CrVO4-type indium(III) phosphate, ion: Cr3+, site: In | NEVPT2 | energy of the ⁴T2 crystal-field band of trivalent chromium 1.69 eV | E(⁴T_1(F)) of Cr³⁺ 2.74 eV
LaAl3C3 [Pm-3n] | a learned potential, on slabs that it relaxed and DFT didn't | average surface energy of the equilibrium crystal shape from slabs relaxed with a machine-learned potential rather than DFT 1.23 J m-2 | fractional contribution of the dominant facet family to the Wulff surface area, using MLFF-relaxed rather than DFT-relaxed slabs 85 % | equilibrium crystal shape (ECS) flatness (slabs relaxed by ML potential, not DFT) 1 | Wulff shape elongation (MLIP-relaxed slabs, no DFT relaxation) 1 | Wulff shape sphericity (MLIP-relaxed slabs, no DFT relaxation) 0.95
LaYbBiTe [F-43m], (100) surface | r²SCAN+rVV10 | work function 3.42 eV
GaN, doped with 10^17.8 cm⁻³ Mg, grown at 1300 °C with anion share 1 and 10^0 bar of hydrogen, annealed at 1100 °C | r²SCAN (remark: hydrogen from H2 or its compound with the anion, whichever gives it the lower chemical potential) | EF at room temperature 0.180 eV | acceptor energy level 0.218 eV
ThNI [P4/nmm] | r²SCAN+rVV10 | theoretical band gap Eg of an isolated single layer 3.10 eV
intermetallic ScIrBi (0 0 1) [I4mm, #107] | r²SCAN+rVV10 | specific surface energy 0.22 J m-2
gamma-CuI [F-43m], (100) surface | r²SCAN+rVV10 | χ (semilocal DFT) 3.48 eV | depth of the valence band maximum below the vacuum level in semilocal DFT 5.18 eV [experiment: CuI (F-43m): electron affinity = 3 eV, ionisation energy = 6 eV (photoemission threshold)]
Ta₂Ti₅C₂N₆ [P1, #1] | r2SCAN | total magnetic moment per atom 0.00 μB/atom